Simulation summary

Task: estimate the LAK ΔSCF on r2SCAN geometries result for a Ga atom (with a share of the trapped electrons; neighbours O at 1.92, 1.95 and 2.04 Å; nearest metal Ga at 2.52 Å; 1.59 Å from the defect) at an O vacancy (charge 0; the missing O was bonded to 2 Ga and 1 Zn; nearest metals Ga at 1.2 Å, Ga at 1.6 Å, Zn at 2.5 Å, Ga at 3.1 Å and Ga at 3.3 Å) in amorphous Ga-Zn mixed oxide with a molar Ga-to-Zn ratio of 5:1 (remark: not checked against measurements; a learned potential made the glass).
Answer: Ga 2p BE shift vs. mean Ga BE of the defect-free film -0.03 eV